First-principles data

At the r2SCAN level, neutral nickel on the zirconium site (next to 5 As, 1 Ni and 4 Pd) in Zr3Pd3NiAs4 (Pm) (33 atoms/cell) shows a N(E) within ~0.4 eV of EF of 0.410 states/eV per atom.
At the MS-PBEl level, TaNiSi(10-11) surface (R-3m) (t_film = 13.2 Å) shows a N(E) within ~0.2 eV of EF of 0.718 states/eV per atom.
According to PET-OMat-S (machine-learned potential), Zr3VMo2Ge4 (Amm2) has a bulk modulus B of 151 GPa.
At the r2SCAN level, Sc5MnCu4 (P4/mmm) (remark: doubtful; without LO-TO splitting) shows a highest Γ-point phonon frequency of 241 cm-1.
According to r2SCAN, ScPdP (P31m) (remark: doubtful: the average over energy may be far from the value at the Fermi level itself, and can even change the other way) has a N(E) within ~0.4 eV of EF of 0.204 states/eV per atom.
According to MS0, CeCrS3(0 1 0) surface (Pnma) (t_film = 3.7 Å) has a magnetic moment of 0.6 Bohr magnetons per atom.
At the r2SCAN level, Ca2Pd4ZnGe3 (P-4m2) shows a N(E) within ~0.4 eV of EF of 0.477 states/eV per atom.
According to PBEsol, InGaTe3(0 0 1) surface (P21/c) (t_film = 11.0 Å) has a specific surface energy of 0.3 J m-2.